Task: estimate the r2SCAN result for S substituting for P in In3AlP2Sb2 in Amm2 (8.33% S).
Answer: theoretical widest DOS gap near the Fermi level E_F 0.288 eV and theoretical HOMO-LUMO gap 0.000 eV

Task: estimate the LDA result for Y5GeTe4(001) surface in #87 (6.0 Å thick film) (remark: doubtful: it includes the strain energy of another functional's geometry).
Answer: surface energy γ 0.6 J/m2

Task: estimate the r2SCAN result for Rb2ZnAsH in P21/m.
Answer: theoretical widest DOS gap near the Fermi level E_F 1.925 eV and theoretical HOMO-LUMO gap 1.925 eV

Q: What does HSE06 give for LaPb(001) surface in #141 (11.0 Å thick film)?
A: The vacuum work function is 2.9 eV.